short-circuited W(110)/HfO2(001)/W(110) capacitor with a polar Pca2_1 film, 8 cation planes thick, bcc W strained to fit the film, abrupt single-domain model, polarization counted from cubic fluorite, with 1/2 O removed for each outermost cation at its top interface, polarized away from the top interface, at the interface that the polarization points away from by r2SCAN+rVV10 (remark: not checked against measurements) => number of contacts per unit area between film O and electrode W atoms 8.9 per nm², shortest contact distance between film O and electrode W atoms 2.06 Å, average contact length d_avg from oxygen in the film to tungsten in the electrode 2.16 Å, number of contacts per unit area between film Hf and electrode W atoms 29.3 per nm², shortest contact distance between film Hf and electrode W atoms 2.77 Å, average contact length d_avg from hafnium in the film to tungsten in the electrode 3.39 Å